DFT results

* TiRh5Ir4 (space group R-3m): PBEsol fully quasi-harmonic average linear thermal expansivity at 300 K using the PBEsol functional 7.6 ppm/°C, degree of compensation of positive thermal expansion by NTE modes at T = 300 K, calculated with PBEsol 0.0 %, mismatch in average coefficient of linear thermal expansion (CLTE) between 300 and 1000 K against a reference of 8 × 10⁻⁶/K (PBEsol) 0.3 ppm/°C
* Th5Sb4 (space group P6_3/mcm): PBEsol fully quasi-harmonic average linear thermal expansivity at 300 K using the PBEsol functional 9.9 ppm/°C, degree of compensation of positive thermal expansion by NTE modes at T = 300 K, calculated with PBEsol 0.0 %, mismatch in average coefficient of linear thermal expansion (CLTE) between 300 and 1000 K against a reference of 8 × 10⁻⁶/K (PBEsol) 1.8 ppm/°C
* PdAs2 (space group Pnnm): PBEsol, fully quasi-harmonic fully quasi-harmonic average linear thermal expansivity at 300 K using the PBEsol functional 9.3 ppm/°C
* Ta4HoC5 (space group I4/m): PBEsol, fully quasi-harmonic fully quasi-harmonic average linear thermal expansivity at 300 K using the PBEsol functional 6.4 ppm/°C
* Ni3Lu2B6 (space group Cmmm): PBEsol fully quasi-harmonic average linear thermal expansivity at 300 K using the PBEsol functional 7.9 ppm/°C, degree of compensation of positive thermal expansion by NTE modes at T = 300 K, calculated with PBEsol 0.0 %
* Sn3PtBa (space group I4mm): PBEsol fully quasi-harmonic average linear thermal expansivity at 300 K using the PBEsol functional 13.5 ppm/°C, degree of compensation of positive thermal expansion by NTE modes at T = 300 K, calculated with PBEsol 0.0 %
* Tl7Tm (space group Fm-3m): PBEsol, fully quasi-harmonic fully quasi-harmonic average linear thermal expansivity at 300 K using the PBEsol functional 31.6 ppm/°C
* Zr5Ge3B (space group P6_3/mcm): PBEsol fully quasi-harmonic average linear thermal expansivity at 300 K using the PBEsol functional 7.8 ppm/°C, degree of compensation of positive thermal expansion by NTE modes at T = 300 K, calculated with PBEsol 0.0 %, mismatch in average coefficient of linear thermal expansion (CLTE) between 300 and 1000 K against a reference of 8 × 10⁻⁶/K (PBEsol) 0.0 ppm/°C
* Al2ScC2 (space group P-3m1): PBEsol fully quasi-harmonic average linear thermal expansivity at 300 K using the PBEsol functional 8.1 ppm/°C, degree of compensation of positive thermal expansion by NTE modes at T = 300 K, calculated with PBEsol 0.0 %
* ordered Hf0.5Zr0.5 (space group P-6m2): PBEsol, fully quasi-harmonic fully quasi-harmonic average linear thermal expansivity at 300 K using the PBEsol functional 6.6 ppm/°C
* Zn2Ta (space group Fd-3m): PBEsol fully quasi-harmonic average linear thermal expansivity at 300 K using the PBEsol functional 11.3 ppm/°C, PBEsol share of the thermal expansion from γ > 0 modes offset by γ < 0 modes at 300 K 0.0 %
* alpha-Be17Ti2: PBEsol fully quasi-harmonic average linear thermal expansivity at 300 K using the PBEsol functional 10.1 ppm/°C, degree of compensation of positive thermal expansion by NTE modes at T = 300 K, calculated with PBEsol 0.0 %